DFT results

At the r2SCAN level, the (F_O + H_i) complex in HZO (space group Pc) (O site, 1 Hf + 2 Zr neighbours at a mean 2.11 Å, net moment 0 μB at charge 0 and 1 μB at charge -1) (remark: one charge is never the lowest (negative U)) shows a mass-weighted displacement ΔQ between the charge states (0/-1) of 3.73 amu^½ Å and a largest displacement of an atom between the charge states (0/-1) of 0.27 Å.
According to DD-r2SCAN, N_O in argutite (germanium oxide) (N↑ − N↓ equivalent to 1 μB at q = +2 and 0 μB at q = +1, higher-lying local minimum at q = +2) (remark: one charge is never the lowest (negative U)) has a mass-weighted displacement ΔQ between the charge states (+2/+1) of 3.22 amu^½ Å and a largest displacement of an atom between the charge states (+2/+1) of 0.40 Å.
According to HSE06, near-interface V_O, SiO2 on the polar faces of Al0.25Ga0.75N (Al0.25Ga0.75N(0001) metal face/a-SiO2 interface 1, 5.6 Å into the SiO2, at a site bonded to 2 Si) (remark: one site in one model; not converged with the cell's size; this method missed its lab check; includes rebonding) has a mass-weighted displacement ΔQ between the charge states (+1/0) of 20.1 amu^½ Å.
According to r2SCAN, As on Si's site next to interstitial Si in diamond cubic Si (space group Fd-3m) (net spin 1 μB at charge +2 and 0 μB at charge +1, in a metastable form at charge +1) (remark: one charge is never the lowest (negative U); it has rearranged away from the named sites; the pair isn't bound at some charges) has a mass-weighted displacement ΔQ between the charge states (+2/+1) of 2.75 amu^½ Å and a largest displacement of an atom between the charge states (+2/+1) of 0.49 Å.